compound  space group  theory  result
hexagonal Ti4AlSiN2  P-6m2, no. 187  r²SCAN  formation energy -1.30 eV/atom
Ni3InSnSe2  R-3m  r²SCAN  plasma frequency 3.77 eV; rms Fermi velocity 4.45 ×10⁵ m/s; resistivity times mean free path 16.4 ×10⁻¹⁶ Ω m²; lowest plasma frequency 2.62 eV; highest plasma frequency 4.22 eV; resistivity times mean free path along best axis 13.2 ×10⁻¹⁶ Ω m²
cubic CaMg7  Fm-3m, no. 225  r²SCAN  states at the Fermi level 0.55 per eV per atom
Ba6UO8  Fm-3m  r2SCAN+U  reflectance (450 nm) 8 %; reflectance (550 nm) 8 %; reflectance (633 nm) 4 %; reflectance (650 nm) 7 %
orthorhombic SrIn3  Cmcm, no. 63  r²SCAN  states at the Fermi level per eV per atom of its element (Sr 4d) 0.42; states at the Fermi level per eV per atom of its element (In 5s) 0.064; states at the Fermi level per eV per atom of its element (In 5p) 0.36
hexagonal ScNbC2  P6_3/mmc, no. 194  r²SCAN  reflectance (450 nm) 38 %; reflectance (550 nm) 45 %; reflectance (633 nm) 49 %; reflectance (650 nm) 51 %
tetragonal Ag3Au4Ga  I4/mmm, no. 139  r²SCAN  mean Bader basin volume (Ag) 15.8 Å³; mean Bader basin volume (Au) 19.2 Å³; mean Bader basin volume (Ga) 13.4 Å³
trigonal KSnIO6  P312, no. 149  r²SCAN  volume 16.0 Å³/atom
tetragonal Ni5CuGa4  P4/mmm, no. 123  r²SCAN  resistivity times mean free path along worst axis 13.8 ×10⁻¹⁶ Ω m²
Sc3MgN  C2/m  r²SCAN  volume 19.0 Å³/atom
hexagonal Rh3Al  P6_3/mmc, no. 194  r²SCAN  width of hyperbolic range 0.00 eV; mean interband ε2 from 800 to 2500 nm 67
monoclinic Rb2Er2ZrS6  C2/m, no. 12  r2SCAN+rVV10  hole mass (along b) 0.54 m_e; hole mass (along a) 0.56 m_e; hole mass (normal to the ab plane) 21 m_e
Ca3Y2TaN6  C2/m  r²SCAN  resistivity times mean free path along worst axis 25.7 ×10⁻¹⁶ Ω m²; spin polarisation of current -24 %
NbCoRuAl  F-43m  r²SCAN  largest spin moment within a sphere 1.41 μB
tetragonal ScPd2In4  P4/mmm, no. 123  r²SCAN  colour CIELAB (L*) 76; colour CIELAB (a*) 3; colour CIELAB (b*) 5; colour CIELAB (C*) 6
TlFe2Br6Cl2  P-3  r2SCAN + SOC  magnetic anisotropy constant 0.53 MJ/m³; magnetic anisotropy energy 0.63 meV per magnetic atom; magnetic anisotropy field 4.8 T; magnetic hardness parameter 2.93; bound on the energy product 16 kJ/m³; spin magnetisation 0.28 T